Relaxed structures from a DFT study of these cases:
- As on Ga's site with added H near the interface of Al2O3 on cation-terminated In0.5Ga0.5As(001)
- As on Ga's site near the interface of Al2O3 on cation-terminated In0.5Ga0.5As(001)

They can include metastable forms and reference structures, such as a clean host or a free molecule. Learned potentials proposed many of the starting structures, and made any amorphous part.

A periodic cell (Al58As49Ga27H3In28O98, net moment 1 μB), relaxed in r2SCAN:
263
Lattice="11.849 0 0 0 11.7451 0 0.4268 0.5867 31.418" pbc="T T T"
In 6.535 5.628 0.021
In 0.469 0.112 0.064
Ga 9.1 3.133 0.103
O 7.88 10.593 0.14
Ga 2.669 3.305 0.24
In 11.436 6.603 0.276
In 6.136 0.062 0.463
Ga 2.916 9.168 0.865
Ga 8.978 9.271 0.854
As 4.395 4.734 1.508
As 7.661 1.805 1.661
As 10.268 4.705 1.662
As 7.544 7.458 1.748
As 1.694 1.661 1.826
As 1.558 7.46 1.829
As 10.565 10.765 1.879
As 4.434 10.623 2.013
In 0.063 3.211 3.117
In 5.934 3.264 3.072
Ga 9.041 0.349 3.212
Ga 3.119 6.071 3.18
Ga 8.896 6.064 3.242
In 6.013 8.953 3.282
In 0.096 9.106 3.319
Ga 3.018 0.342 3.396
As 1.71 4.623 4.625
As 7.664 10.522 4.611
As 4.477 1.791 4.712
As 10.332 1.811 4.7
As 7.536 4.615 4.689
As 4.348 7.577 4.722
As 10.313 7.557 4.672
As 1.703 10.537 4.794
In 6.068 0.234 6.102
In 0.118 6.112 6.104
Ga 8.976 9.055 6.127
In 11.91 0.298 6.17
Ga 3.056 3.208 6.153
Ga 8.937 3.19 6.155
In 5.988 6.124 6.162
Ga 3.048 9.065 6.219
As 1.702 1.742 7.632
As 7.604 1.711 7.632
As 10.355 4.627 7.569
As 4.403 4.658 7.638
As 1.669 7.586 7.632
As 7.599 7.604 7.61
As 4.472 10.536 7.603
As 10.324 10.526 7.609
Ga 3.102 0.256 9.047
Ga 8.983 6.076 8.999
Ga 8.971 0.24 9.08
In 6.013 3.194 9.098
In 11.928 3.192 9.107
Ga 3.045 6.127 9.08
In 6.01 9.06 9.116
In 11.912 9.061 9.088
As 7.622 4.678 10.546
As 10.325 7.483 10.477
As 1.713 10.562 10.482
As 4.43 1.729 10.572
As 10.306 1.719 10.571
As 1.671 4.697 10.558
As 4.411 7.562 10.563
As 7.616 10.532 10.581
Ga 8.928 8.917 11.914
In 0.164 0.333 11.967
Ga 3.049 3.236 11.988
Ga 9.002 3.247 12.029
Ga 3.011 9.044 11.959
In 6.057 0.29 12.06
In 6.055 6.148 12.056
In 11.948 6.146 12.082
H 11.72 9.154 12.271
As 10.775 10.034 13.084
As 4.382 10.511 13.371
As 1.643 1.855 13.472
As 4.456 4.641 13.48
As 7.593 1.873 13.573
As 10.356 4.665 13.559
As 1.719 7.607 13.57
As 7.641 7.6 13.572
Ga 3.05 0.301 14.724
As 9.124 0.364 14.824
Ga 3.125 6.12 14.92
In 6.057 9.233 14.9
In 5.903 3.215 15.121
In 11.96 3.276 15.104
Ga 9.008 6.095 15.069
In 11.873 8.876 15.182
As 1.579 10.737 16.201
As 7.55 10.933 16.305
As 4.442 1.44 16.366
As 4.514 7.654 16.365
As 1.812 4.741 16.495
As 10.336 1.712 16.552
As 7.609 4.613 16.557
As 10.336 7.425 16.751
Ga 2.888 9.11 17.428
Ga 8.789 9.21 17.515
Ga 3.063 2.926 17.641
In 6.396 6.542 17.808
In 0.441 0.49 18.052
Ga 8.859 2.98 18.075
O 1.526 8.03 18.152
In 0.498 6.198 18.304
O 7.343 8.296 18.346
In 6.078 0.513 18.383
O 1.592 2.166 18.591
O 4.342 3.357 18.949
O 7.923 1.616 18.974
H 9.713 3.869 19.02
O 2.775 10.069 19.102
O 8.737 10.242 19.15
O 3.389 6.057 19.517
O 4.268 0.746 19.646
Al 1.34 8.987 19.605
O 5.69 10.274 19.738
O 0.749 4.668 19.789
Al 4.6 4.87 19.783
O 6.087 5.878 19.792
Al 7.203 9.366 19.773
O 11.493 9.379 19.834
O 11.665 11.81 19.978
Al 1.156 2.995 20.088
Al 10.197 10.695 20.15
Al 4.013 10.821 20.166
O 11.841 7.023 20.496
Al 4.368 2.284 20.605
Al 8.05 1.525 20.783
O 11.473 2.546 20.834
O 6.286 2.225 20.913
Al 3.13 6.849 21.004
O 2.299 8.358 20.959
O 2.61 2.972 21.101
O 9.602 0.536 21.153
O 7.23 8.244 21.186
Al 0.49 5.565 21.268
O 4.776 4.061 21.376
Al 6.226 6.753 21.367
Al 11.022 8.388 21.351
O 9.612 9.594 21.436
O 8.584 3.147 21.529
Al 11.438 0.895 21.666
O 3.2 10.655 21.826
Al 6.718 3.722 21.922
O 7.369 11.957 21.933
Al 10.316 3.335 21.962
O 2.158 5.702 22.009
O 4.581 6.965 21.997
O 4.317 1.247 22.207
O 10.987 4.955 22.245
O 1.269 0.962 22.403
Al 3.088 4.114 22.447
O 6.947 5.471 22.365
O 9.916 7.431 22.476
Al 8.513 8.59 22.502
O 0.36 9.096 22.528
Al 2.178 9.278 22.484
Al 6.003 1.116 22.617
Al 9 11.519 22.827
Al 2.89 12.139 22.838
O 10.883 11.48 23.067
O 11.031 2.348 23.259
O 6.535 2.725 23.371
Al 10.298 6.07 23.503
O 1.625 3.778 23.617
O 2.902 8.125 23.648
O 4.184 4.773 23.704
O 8.565 9.992 23.687
Al 1.067 2.091 23.812
Al 3.83 6.584 23.811
O 7.623 7.712 23.832
Al 11.829 10.254 23.837
O 8.849 1.198 23.964
Al 7.29 6.014 24.052
O 1.81 10.357 24.093
O 8.972 5.2 24.245
O 6.185 0.482 24.384
O 2.809 1.312 24.38
O 11.778 6.391 24.448
Al 7.341 1.803 24.616
Al 1.204 5.134 24.741
O 5.306 6.828 24.741
Al 10.332 1.69 24.905
Al 2.422 9.002 25.113
Al 8.191 8.956 25.105
O 12.11 1.474 25.248
Al 5.062 4.661 25.248
O 11.037 9.567 25.247
O 6.821 4.803 25.255
O 2.655 5.96 25.263
O 6.37 9.558 25.4
O 9.49 7.574 25.558
Al 8.556 4.155 25.714
Al 11.424 7.787 25.718
O 10.253 3.369 25.789
Al 3.713 1.473 25.897
Al 5.414 8.173 25.905
Al 6.093 11.239 25.856
O 4.652 3.035 25.972
O 7.842 2.538 26.085
O 1.265 8.327 26.228
O 3.748 8.77 26.231
O 9.765 0.507 26.278
O 1.054 4.318 26.317
O 4.588 11.809 26.548
O 8.607 9.708 26.705
Al 10.3 10.516 26.708
Al 0.76 1.056 26.851
O 4.556 5.366 26.911
Al 2.643 5.114 27.029
O 2.414 1.498 27.138
Al 11.437 3.671 27.095
O 11.158 6.574 27.057
Al 9.394 6.657 27.06
O 6.59 7.479 27.088
O 12.114 11.182 27.068
O 6.962 12.058 27.21
O 8.743 5.047 27.263
Al 8.475 1.281 27.373
Al 2.619 8.102 27.608
Al 4.88 3.668 27.742
O 11.567 2.076 27.878
O 1.938 6.458 27.993
Al 7.644 8.841 28.042
Al 5.62 6.336 28.133
O 3.127 3.817 28.217
O 10.835 9.454 28.216
O 4.184 7.562 28.416
O 6.069 9.715 28.449
Al 5.432 12.106 28.361
O 4.935 2.095 28.473
O 8.827 2.665 28.548
O 6.29 4.616 28.482
Al 12.126 6.208 28.453
O 8.877 7.466 28.472
Al 12.226 10.419 28.624
Al 8.035 4.219 28.726
O 11.762 4.499 28.694
O 1.974 9.53 28.696
Al 3.102 1.96 28.77
O 9.247 12.047 28.823
Al 10.565 1.417 29.231
O 3.729 11.906 29.158
Al 5.207 8.568 29.439
Al 10.004 8.475 29.465
O 8.449 9.502 29.529
O 11.448 7.187 29.683
O 11.758 11.775 29.723
O 6.202 7.117 29.751
Al 3.037 10.477 29.771
Al 8.086 11.159 29.796
O 6.532 12.03 29.837
O 1.733 2.134 29.922
Al 0.646 3.537 30.025
O 8.338 4.748 30.44
O 10.901 2.677 30.576
O 4.19 9.381 30.593
H 4.134 3.241 30.688
O 1.498 4.651 31.073
O 10.463 8.805 31.187
O 2.144 10.777 31.254

A periodic cell (Al58As49Ga27H3In28O98, net moment 1 μB), relaxed in r2SCAN:
263
Lattice="11.849 0 0 0 11.7451 0 0.4268 0.5867 31.418" pbc="T T T"
In 6.544 5.623 0.014
In 0.478 0.106 0.058
Ga 9.108 3.128 0.097
O 7.886 10.585 0.134
Ga 2.676 3.301 0.237
In 11.444 6.592 0.269
In 6.14 0.054 0.453
Ga 8.985 9.263 0.847
Ga 2.923 9.161 0.856
As 4.399 4.733 1.497
As 7.659 1.803 1.645
As 10.27 4.702 1.658
As 7.547 7.456 1.742
As 1.697 1.658 1.821
As 1.562 7.456 1.817
As 10.567 10.764 1.87
As 4.436 10.621 2.005
In 0.06 3.204 3.113
In 5.931 3.258 3.062
Ga 9.033 0.349 3.194
Ga 3.118 6.068 3.168
Ga 8.896 6.061 3.238
In 6.013 8.951 3.275
In 0.096 9.099 3.305
Ga 3.018 0.338 3.391
As 1.707 4.623 4.612
As 7.66 10.529 4.6
As 4.476 1.79 4.708
As 10.314 1.811 4.686
As 7.529 4.611 4.678
As 4.345 7.574 4.708
As 10.313 7.556 4.664
As 1.698 10.531 4.781
In 6.062 0.234 6.104
In 11.888 0.289 6.14
Ga 3.046 3.208 6.142
In 0.112 6.104 6.099
In 5.979 6.118 6.149
Ga 8.972 9.061 6.111
Ga 8.925 3.189 6.151
Ga 3.043 9.059 6.206
As 1.661 1.744 7.593
As 7.597 1.712 7.639
As 10.339 4.628 7.563
As 4.391 4.659 7.629
As 1.666 7.579 7.623
As 7.59 7.612 7.578
As 4.451 10.538 7.592
As 10.316 10.526 7.604
Ga 3.05 0.264 9.005
Ga 8.968 6.098 8.977
Ga 8.967 0.239 9.088
In 5.99 3.192 9.101
In 11.9 3.177 9.097
Ga 3.032 6.12 9.081
In 11.904 9.05 9.076
In 6.006 9.062 9.088
As 4.349 1.73 10.519
As 1.641 4.684 10.543
As 7.612 4.706 10.514
As 10.339 7.471 10.473
As 4.415 7.567 10.546
As 1.701 10.542 10.467
As 10.318 1.697 10.59
As 7.616 10.508 10.562
Ga 8.964 8.901 11.892
Ga 3.002 9.036 11.94
In 11.998 0.238 11.995
In 5.986 0.276 11.952
Ga 2.994 3.22 11.985
Ga 8.95 3.239 11.995
In 6.038 6.144 12.056
In 11.919 6.109 12.087
As 10.592 10.127 13.19
As 4.364 10.517 13.347
As 7.408 1.931 13.383
As 1.617 1.822 13.495
As 4.369 4.687 13.454
As 1.684 7.617 13.52
As 10.332 4.62 13.57
As 7.65 7.598 13.559
H 9.71 11.119 14.054
Ga 3.055 0.291 14.75
Ga 3.074 6.155 14.91
In 6.019 9.208 14.866
In 5.883 3.267 15.008
Ga 8.996 6.077 15.066
In 11.864 8.899 15.086
As 8.823 0.727 15.152
In 11.915 3.223 15.167
As 1.568 10.725 16.198
As 4.494 1.487 16.33
As 4.51 7.636 16.359
As 7.451 10.855 16.373
As 7.601 4.576 16.522
As 1.804 4.74 16.482
As 10.371 7.435 16.703
As 10.432 1.751 16.826
Ga 2.895 9.107 17.399
Ga 8.802 9.17 17.516
Ga 3.103 2.942 17.641
In 6.411 6.509 17.785
In 0.527 0.476 18.127
Ga 8.839 3.022 18.157
O 1.549 8.027 18.152
In 6.086 0.475 18.326
In 0.539 6.201 18.312
O 7.378 8.24 18.363
O 1.696 2.149 18.631
O 4.383 3.358 18.949
O 7.873 1.573 18.96
O 2.804 10.077 19.087
O 8.774 10.207 19.144
H 9.388 4.031 19.202
O 3.395 6.042 19.515
O 4.343 0.736 19.62
Al 1.366 9.004 19.592
O 5.731 10.276 19.703
O 0.762 4.65 19.779
Al 4.62 4.87 19.788
O 6.1 5.88 19.784
Al 7.234 9.343 19.763
O 11.504 9.345 19.806
Al 1.19 2.985 20.094
O 11.742 11.752 20.051
Al 10.232 10.676 20.151
Al 4.051 10.815 20.153
O 11.848 6.993 20.48
Al 4.403 2.28 20.596
Al 8.05 1.498 20.776
O 11.495 2.526 20.819
O 6.303 2.221 20.925
O 2.311 8.352 20.943
Al 3.14 6.841 20.999
O 9.617 0.52 21.129
O 2.64 2.964 21.108
O 7.244 8.24 21.189
Al 0.503 5.543 21.262
Al 11.041 8.366 21.334
O 4.798 4.059 21.378
Al 6.244 6.745 21.361
O 9.64 9.579 21.434
O 8.598 3.113 21.54
Al 11.465 0.881 21.676
O 3.226 10.645 21.81
Al 6.742 3.713 21.93
O 7.381 11.942 21.932
Al 10.333 3.312 21.95
O 2.169 5.691 22.004
O 4.595 6.955 21.987
O 4.336 1.226 22.189
O 11.001 4.933 22.24
O 1.295 0.955 22.41
Al 3.111 4.109 22.447
O 6.966 5.465 22.361
O 9.935 7.413 22.465
Al 8.536 8.58 22.497
O 0.377 9.085 22.512
Al 2.196 9.271 22.47
Al 6.019 1.109 22.618
Al 9.017 11.51 22.82
Al 2.912 12.125 22.835
O 10.896 11.472 23.067
O 11.054 2.329 23.247
O 6.545 2.719 23.379
Al 10.313 6.054 23.493
O 1.647 3.771 23.616
O 2.919 8.117 23.634
O 4.204 4.767 23.705
O 8.585 9.984 23.68
Al 1.096 2.083 23.813
Al 3.851 6.578 23.809
O 7.646 7.707 23.828
Al 11.844 10.239 23.824
O 8.865 1.19 23.957
Al 7.299 6.012 24.052
O 1.828 10.348 24.076
O 8.985 5.195 24.241
O 6.201 0.473 24.383
O 2.838 1.301 24.377
O 11.793 6.381 24.439
Al 7.359 1.792 24.616
Al 1.222 5.13 24.735
O 5.332 6.83 24.728
Al 10.352 1.681 24.897
Al 8.209 8.95 25.099
Al 2.438 8.993 25.1
O 12.131 1.47 25.245
Al 5.082 4.64 25.245
O 11.056 9.558 25.238
O 6.838 4.796 25.252
O 2.671 5.96 25.257
O 6.389 9.552 25.394
O 9.507 7.57 25.554
Al 8.573 4.149 25.707
Al 11.439 7.778 25.709
O 10.272 3.363 25.777
Al 3.733 1.461 25.898
Al 5.432 8.169 25.898
Al 6.112 11.23 25.855
O 4.671 3.021 25.971
O 7.861 2.531 26.082
O 1.281 8.32 26.216
O 3.764 8.764 26.218
O 9.783 0.501 26.272
O 1.073 4.313 26.311
O 4.605 11.797 26.549
O 8.624 9.704 26.698
Al 10.317 10.509 26.699
Al 0.776 1.051 26.85
O 4.572 5.357 26.901
Al 2.66 5.11 27.023
O 11.175 6.566 27.049
O 2.431 1.491 27.135
Al 11.454 3.666 27.087
Al 9.411 6.65 27.055
O 6.608 7.473 27.08
O 12.131 11.175 27.06
O 6.98 12.054 27.204
O 8.762 5.039 27.257
Al 8.493 1.275 27.368
Al 2.633 8.097 27.597
Al 4.896 3.661 27.741
O 11.58 2.071 27.872
O 1.953 6.454 27.986
Al 7.66 8.835 28.034
Al 5.636 6.33 28.124
O 3.144 3.813 28.213
O 10.85 9.449 28.209
Al 12.142 6.203 28.447
O 4.2 7.557 28.402
O 6.082 9.708 28.438
Al 5.445 12.099 28.356
O 4.949 2.088 28.471
O 8.846 2.659 28.544
O 6.306 4.61 28.474
O 8.892 7.46 28.465
Al 0.391 10.414 28.618
Al 8.051 4.213 28.719
O 11.776 4.494 28.686
O 1.989 9.524 28.686
Al 3.116 1.956 28.769
O 9.261 12.041 28.818
Al 10.576 1.415 29.225
O 3.742 11.902 29.155
Al 5.22 8.562 29.43
Al 10.018 8.47 29.459
O 8.462 9.496 29.52
O 6.215 7.112 29.742
O 11.462 7.182 29.675
O 11.771 11.771 29.714
Al 3.049 10.471 29.763
Al 8.099 11.153 29.79
O 6.543 12.021 29.829
O 1.743 2.13 29.916
Al 0.657 3.532 30.02
O 8.35 4.746 30.432
O 10.912 2.673 30.571
O 4.202 9.375 30.584
H 4.138 3.229 30.686
O 1.507 4.649 31.066
O 10.47 8.795 31.182
O 2.151 10.769 31.244

A periodic cell (Al58As49Ga27H3In28O98, charge +1), relaxed in r2SCAN:
263
Lattice="11.849 0 0 0 11.7451 0 0.4268 0.5867 31.418" pbc="T T T"
In 6.544 5.63 0.012
In 0.479 0.114 0.051
Ga 9.113 3.137 0.097
O 7.898 10.6 0.131
Ga 2.674 3.312 0.233
In 11.45 6.608 0.27
In 6.153 0.066 0.453
Ga 8.995 9.281 0.847
Ga 2.93 9.172 0.857
As 4.403 4.745 1.513
As 7.67 1.815 1.66
As 10.279 4.716 1.661
As 7.556 7.47 1.743
As 1.702 1.668 1.823
As 1.569 7.47 1.831
As 10.572 10.785 1.884
As 4.446 10.634 2.006
In 0.076 3.224 3.111
In 5.947 3.276 3.07
Ga 9.048 0.374 3.218
Ga 3.133 6.088 3.183
Ga 8.908 6.079 3.238
In 6.025 8.968 3.275
In 0.107 9.121 3.311
Ga 3.032 0.355 3.389
As 1.718 4.639 4.63
As 7.665 10.545 4.619
As 4.488 1.806 4.716
As 10.338 1.848 4.715
As 7.547 4.634 4.693
As 4.362 7.599 4.731
As 10.322 7.579 4.674
As 1.713 10.553 4.792
In 6.069 0.253 6.116
In 0.125 6.132 6.103
Ga 8.987 9.084 6.121
In 11.918 0.318 6.154
Ga 3.068 3.226 6.15
Ga 8.951 3.237 6.178
In 6.005 6.143 6.162
Ga 3.056 9.087 6.221
As 7.618 1.735 7.641
As 1.703 1.763 7.628
As 4.41 4.683 7.642
As 10.354 4.698 7.617
As 1.679 7.601 7.64
As 7.611 7.638 7.614
As 4.457 10.563 7.628
As 10.334 10.555 7.611
Ga 3.083 0.291 9.062
Ga 8.987 0.269 9.084
In 6.023 3.221 9.091
In 11.94 3.221 9.092
Ga 3.051 6.144 9.089
Ga 8.998 6.181 9.057
In 6.01 9.075 9.108
In 11.917 9.082 9.076
As 7.625 4.731 10.538
As 1.708 10.544 10.507
As 10.35 1.729 10.568
As 4.425 1.762 10.566
As 1.674 4.713 10.566
As 4.423 7.575 10.577
As 10.354 7.606 10.587
As 7.625 10.541 10.567
In 6.009 0.249 12.005
In 12.01 0.279 11.996
Ga 3.042 3.245 11.992
Ga 9.014 3.285 11.971
Ga 3.016 9.045 11.969
Ga 8.907 9.009 12.019
In 11.944 6.147 12.088
In 6.053 6.16 12.081
As 7.549 1.894 13.426
As 10.422 10.415 13.414
As 4.392 10.491 13.388
As 1.658 1.846 13.478
As 4.43 4.658 13.493
As 10.362 4.657 13.565
As 7.63 7.605 13.613
As 1.667 7.657 13.554
H 10.346 1.498 13.687
As 9.386 0.648 14.557
Ga 3.08 0.306 14.722
Ga 3.085 6.157 14.935
In 6.046 9.23 14.969
In 5.918 3.213 15.098
In 11.99 3.287 15.124
Ga 9.024 6.09 15.073
In 11.817 8.943 15.144
As 1.625 10.707 16.179
As 7.573 10.929 16.232
As 4.469 1.45 16.36
As 4.522 7.61 16.382
As 7.639 4.566 16.546
As 1.812 4.763 16.514
As 10.44 1.641 16.57
As 10.342 7.447 16.731
Ga 2.911 9.076 17.423
Ga 8.733 9.202 17.478
Ga 3.076 2.932 17.642
In 6.414 6.483 17.815
Ga 8.817 2.839 18.017
In 0.564 0.4 18.09
O 1.526 8.031 18.143
In 6.102 0.361 18.286
In 0.503 6.212 18.33
O 7.373 8.218 18.367
O 1.612 2.149 18.579
O 7.842 1.519 18.937
O 4.355 3.351 18.936
H 9.734 3.656 18.967
O 2.79 10.071 19.085
O 8.74 10.214 19.125
O 3.383 6.04 19.505
O 4.344 0.719 19.59
Al 1.354 8.992 19.597
O 5.725 10.259 19.673
O 0.736 4.645 19.768
Al 4.594 4.856 19.788
O 6.087 5.851 19.793
Al 7.232 9.322 19.766
O 11.505 9.364 19.818
O 11.676 11.791 19.972
Al 1.16 2.975 20.079
Al 10.196 10.675 20.134
Al 4.044 10.811 20.151
O 11.828 6.99 20.465
Al 4.4 2.26 20.578
Al 8.03 1.493 20.761
O 11.478 2.526 20.82
O 6.294 2.221 20.905
O 2.3 8.339 20.939
Al 3.125 6.826 20.998
O 9.595 0.511 21.12
O 2.621 2.945 21.078
O 7.221 8.225 21.189
Al 0.482 5.536 21.259
Al 11.024 8.365 21.333
O 4.773 4.04 21.372
Al 6.225 6.73 21.368
O 9.607 9.559 21.404
O 8.588 3.12 21.496
Al 11.44 0.881 21.665
O 3.215 10.631 21.797
Al 10.314 3.31 21.949
Al 6.729 3.705 21.919
O 7.363 11.936 21.919
O 2.149 5.674 21.989
O 4.577 6.939 21.985
O 4.325 1.207 22.169
O 10.98 4.932 22.236
O 1.277 0.939 22.389
Al 3.093 4.09 22.435
O 6.949 5.453 22.363
O 9.926 7.41 22.463
Al 8.52 8.568 22.495
O 0.366 9.073 22.507
Al 2.185 9.258 22.468
Al 6.004 1.097 22.619
Al 8.998 11.506 22.815
Al 2.896 12.112 22.825
O 10.882 11.451 23.035
O 11.034 2.315 23.237
O 6.539 2.706 23.365
Al 10.296 6.053 23.5
O 1.63 3.758 23.602
O 2.908 8.105 23.63
O 4.187 4.753 23.698
O 8.576 9.976 23.669
Al 1.08 2.068 23.801
Al 3.837 6.565 23.813
O 7.636 7.698 23.826
Al 11.833 10.234 23.816
O 8.852 1.184 23.95
Al 7.276 6.005 24.057
O 1.821 10.341 24.063
O 8.967 5.188 24.238
O 6.189 0.466 24.379
O 2.824 1.293 24.362
O 11.783 6.372 24.435
Al 7.346 1.786 24.614
Al 1.21 5.118 24.729
O 5.327 6.819 24.719
Al 10.336 1.679 24.899
Al 8.202 8.944 25.096
Al 2.431 8.987 25.096
O 12.116 1.454 25.233
Al 5.066 4.622 25.24
O 2.66 5.95 25.249
O 11.047 9.556 25.232
O 6.822 4.78 25.25
O 6.382 9.546 25.389
O 9.501 7.563 25.547
Al 8.562 4.144 25.706
Al 11.433 7.774 25.706
O 10.264 3.36 25.772
Al 3.718 1.45 25.89
Al 5.426 8.161 25.892
Al 6.1 11.222 25.854
O 4.659 3.007 25.967
O 7.854 2.524 26.079
O 1.273 8.319 26.212
O 3.758 8.754 26.212
O 9.771 0.496 26.266
O 1.064 4.304 26.306
O 4.592 11.79 26.543
O 8.617 9.697 26.695
Al 10.309 10.505 26.699
Al 0.762 1.047 26.842
O 4.562 5.349 26.896
Al 2.649 5.103 27.021
O 11.168 6.565 27.048
O 2.417 1.484 27.127
Al 11.444 3.666 27.085
Al 9.403 6.648 27.053
O 6.599 7.467 27.077
O 12.118 11.172 27.06
O 6.968 12.049 27.203
O 8.754 5.035 27.255
Al 8.483 1.268 27.366
Al 2.626 8.093 27.595
Al 4.887 3.654 27.739
O 11.572 2.07 27.868
O 1.945 6.45 27.981
Al 7.652 8.831 28.034
Al 5.627 6.324 28.121
O 3.133 3.806 28.209
O 10.841 9.447 28.21
Al 12.134 6.204 28.447
O 4.192 7.553 28.402
O 6.075 9.705 28.438
Al 5.437 12.094 28.357
O 4.94 2.083 28.472
O 8.841 2.655 28.544
O 6.298 4.605 28.473
O 8.886 7.458 28.464
Al 12.23 10.414 28.619
Al 8.044 4.21 28.72
O 11.771 4.493 28.684
O 1.978 9.52 28.687
Al 3.106 1.948 28.759
O 9.255 12.036 28.811
O 3.732 11.896 29.15
Al 10.563 1.419 29.221
Al 5.212 8.559 29.428
Al 10.011 8.469 29.46
O 8.452 9.491 29.526
O 6.207 7.108 29.741
O 11.453 7.179 29.68
O 11.763 11.774 29.716
Al 3.04 10.467 29.762
Al 8.095 11.151 29.788
O 6.539 12.019 29.832
O 1.744 2.133 29.921
Al 0.655 3.536 30.017
O 8.346 4.745 30.435
O 10.909 2.678 30.571
O 4.196 9.373 30.585
H 4.152 3.263 30.688
O 1.501 4.653 31.069
O 10.477 8.811 31.182
O 2.151 10.774 31.249
